Simulation summary

formula & space group & method & remark & result \\
\hline
NaZnSO$_4$F & C2/c & r²SCAN & - & Zn 3d electron count per atom (filled states) 10; centroid of the occupied Zn 3d PDOS (E$_{VBM}$ = 0) -3.58 eV; S 3p electron count per atom (filled states) 1.2; centroid of the occupied S 3p PDOS (E$_{VBM}$ = 0) -6.14 eV; O 2p electron count per atom (filled states) 5.0; centroid of the occupied O 2p PDOS (E$_{VBM}$ = 0) -2.87 eV \\
AlCuCoHf & P-3m1 & r²SCAN & - & compression modulus 141 GPa \\
Cs2HgZn2Se4 & C2/m & r2SCAN+rVV10 & - & nearest-neighbour Zn–Se distance 2.44 Å; nearest-neighbour Hg–Se distance 2.78 Å; nearest-neighbour Cs–Se distance 3.62 Å \\
Zr4SbAsP2 & P-6m2 & r²SCAN & - & spectral reflectance R(λ) at 450 nm 46 %; spectral reflectance R(λ) at 550 nm 48 %; spectral reflectance R(λ) at 633 nm 48 %; spectral reflectance R(λ) at 650 nm 48 % \\
Co4InGe6 & I-42m & r²SCAN & - & partial DOS of Co 3d states at E$_F$ per eV and Co atom 0.79; partial DOS of In 5s states at E$_F$ per eV and In atom 0.10; partial DOS of In 5p states at E$_F$ per eV and In atom 0.19; partial DOS of Ge 4s states at E$_F$ per eV and Ge atom 0.047; partial DOS of Ge 4p states at E$_F$ per eV and Ge atom 0.20 \\
orthorhombic YMnAl$_{2}$ & Cmcm & r²SCAN & - & Fermi-level density of states 0.52 per eV per atom \\
GaSrRbF$_6$ & P312 & r²SCAN & - & effective mass of holes in the c direction 43 mₑ \\
Bi$_2$Mg$_2$Ca & P-3m1 & r2SCAN+rVV10 & - & formation energy per atom -0.7 eV per atom \\
Al$_5$Ru$_6$W & Cmmm & r²SCAN & - & stiffness coefficient c$_{44}$ 133 GPa; stiffness coefficient c$_{55}$ 131 GPa; stiffness coefficient c$_{66}$ 122 GPa \\
hexagonal Er$_{3}$NiAl$_{3}$Ge$_{2}$ & P-62m & r²SCAN & - & real part of the relative permittivity at 633 nm 4.5; imaginary part of the dielectric function at 633 nm 19 \\
Zr3Pt2AuZn3 & P-62m & r²SCAN & - & spectral reflectance R(λ) at 450 nm 54 %; spectral reflectance R(λ) at 550 nm 59 %; spectral reflectance R(λ) at 633 nm 60 %; spectral reflectance R(λ) at 650 nm 59 % \\
MnSrRb$_2$I$_6$ & R-3 & HSE & - & largest sphere-integrated Mn moment magnitude 4.63 μB \\
BaSi$_4$O$_9$ & P321 & r²SCAN & - & DOS effective mass m$_d$* of the conduction band 0.70 mₑ; N$_c$ at 300 K 1.5e+19 cm^-3; energy separation to the next conduction band 0.31 eV; valence-band hole effective mass 2.6 mₑ; m$_h$* (DOS) 3.6 mₑ; effective density of states in the valence band at 300 K 1.7e+20 cm^-3 \\
ZrY$_3$Li$_3$Se$_8$ & R-3m & r²SCAN & - & valence-band separation E$_{v1}$ − E$_{v2}$ 0.00 eV \\
Ni$_5$Pr$_2$B$_4$ & C2/m & r²SCAN & - & real part of the relative permittivity at 633 nm -1.3; imaginary part of the dielectric function at 633 nm 17 \\
NpLi$_8$Se$_6$ & R-3 & r2SCAN shifted to the HSE06 gap & - & n$_o$(589 nm) 2.34; refractive index n$_c$ at 589 nm 2.38 \\
stannite SnBeCu$_2$S$_4$ & - & r²SCAN & - & magnitude of the S quadrupole coupling constant 19.8 MHz; highest-frequency S NQR line 10.1 MHz \\
Ba2PdAg3Sb4 & P-4m2 & r2SCAN+rVV10 & - & formation energy per atom -0.6 eV per atom \\
Sc3Ir2Zn & Cmmm & r²SCAN & - & average Sc Bader charge 1.58 e; average Ir Bader charge -1.93 e; average Zn Bader charge -0.88 e \\
Mo$_6$ThK$_8$O$_{24}$ & P-1 & r2SCAN shifted to the HSE06 gap & - & direct-transition absorption onset at α = 1 × 10⁴ cm⁻¹ 5.57 eV; calculated absorption onset relative to the band gap 0.02 eV; direct-transition absorption onset at α = 10 × 10⁴ cm⁻¹ 5.84 eV; direct absorption coefficient at 589 nm 0.00 per μm; ideal PCE at 0.5 μm absorber thickness (direct transitions only) 0.0 % \\
Zn$_3$Ni & Pm-3m & r²SCAN & - & CIE L* 74; CIE a* 3; b* (CIELAB color) -8; chroma C* 9 \\
MnCdRbBr$_5$ & C2/c & r2SCAN+U+rVV10 & - & VB1–VB2 splitting in the spin channel of the VBM 0.00 eV \\
C$_4$H$_4$Al$_2$Br$_6$N$_2$ & P2$_1$/c & r2SCAN+rVV10 shifted to the HSE06 gap & - & direct-transition absorption onset at α = 1 × 10⁴ cm⁻¹ 3.13 eV; calculated absorption onset relative to the band gap 0.09 eV; direct-transition absorption onset at α = 10 × 10⁴ cm⁻¹ 3.50 eV; direct absorption coefficient at 589 nm 0.00 per μm; ideal PCE at 0.5 μm absorber thickness (direct transitions only) 3.2 % \\
Pb2CuUS5 & Cmc21 & r²SCAN & - & effective mass of holes in the c direction 0.89 mₑ; hole effective mass along the a axis 0.94 mₑ; hole mass along the b-axis 33 mₑ \\
Pd3AgBi & P21/m & r²SCAN & - & Fermi-level density of states 0.43 per eV per atom \\
lead(IV) sulfide & I4/mcm & r2SCAN shifted to the HSE06 gap & - & n$_o$(589 nm) 3.83; refractive index n$_c$ at 589 nm 3.50 \\
GaCrF6 & R-3 & r2SCAN+U & - & Ga 4s electron count per atom (filled states) 0.4; centroid of the occupied Ga 4s PDOS (E$_{VBM}$ = 0) -7.29 eV; Ga 4p electron count per atom (filled states) 0.5; centroid of the occupied Ga 4p PDOS (E$_{VBM}$ = 0) -5.18 eV; Cr 3d electron count per atom (filled states) 3.8; centroid of the occupied Cr 3d PDOS (E$_{VBM}$ = 0) -1.99 eV \\
Tl$_5$I$_4$Br & Immm & r2SCAN+rVV10 & - & Tl 6s electron count per atom (filled states) 2.0; centroid of the occupied Tl 6s PDOS (E$_{VBM}$ = 0) -4.22 eV; Tl 6p electron count per atom (filled states) 0.9; I 5p electron count per atom (filled states) 5.2; centroid of the occupied I 5p PDOS (E$_{VBM}$ = 0) -1.74 eV; Br 4p electron count per atom (filled states) 5.4 \\
Rh$_3$PrB & Pm-3m & r²SCAN & metallic, and in good metals electrons carry most of the heat & B/G ratio 2.24; speed of longitudinal sound waves 5.39 km s⁻¹; S-wave velocity V$_S$ 2.85 km s⁻¹; average speed of sound 3.19 km s⁻¹; Debye temperature (Θ$_D$) 382 K; theoretical minimum κ$_L$ 1.0 W/mK \\
LiSrB3S6 & Cc & r2SCAN shifted to the HSE06 gap & - & RI (long-wavelength limit) 2.08; optical dielectric constant 4.31; refractive index at a wavelength of 589 nm 2.16; double refraction at long wavelengths 0.363; Δn at 589 nm 0.421; Abbe value 18 \\
SrRh2GaGe & P4/nmm & r²SCAN & - & plasma frequency 4.32 eV; RMS Fermi velocity 5.83 ×10⁵ m/s; bulk resistivity × electron mean free path 15.8 ×10⁻¹⁶ Ω m²; minimum plasma frequency 3.79 eV; largest principal value of ω$_p$ 4.57 eV; product of bulk resistivity and mean free path (ρ$_{0λ}$) along the optimal axis 13.6 ×10⁻¹⁶ Ω m² \\
TiEu$_2$O$_5$ & Pnma & r²SCAN & - & magnetic moment per atom 1.5 μB/atom \\